A (010) film of Cu2Ni (thickness ≈ 11 Å) was studied in DFT (r2SCAN), where its workfunction equals 4.78 eV. Within DFT-PBE, Al2InP3 in Cmc2_1 is found to have a lattice parameter a of 11.95 angstrom, a lattice constant b of 6.902 angstrom, a c-axis length of 6.542 angstrom, a mass density of 3.222 g/cm3, an average nearest-neighbor distance of 2.411 angstrom and a shortest nearest-neighbor distance of 2.376 angstrom. Within MACE-MPA-0 (machine-learned potential), a neutral aluminum vacancy (site 4 of 4) in kyanite (Al2SiO5) (pure-element reservoirs, 32-atom supercell) is found to have a formation energy of 12.09 eV. Within DFT-PBEsol, a neutral indium-on-phosphorus antisite defect (next to 4 In) in GaIn2P3 in P3m1 (+0.5% biaxial strain in the (0001) plane (cubic {111}), 24-atom supercell) is found to have an average displacement of first-nearest-neighbor atoms away from the defect site of 0.179 angstrom and a max. displacement of host atoms of 0.272 angstrom.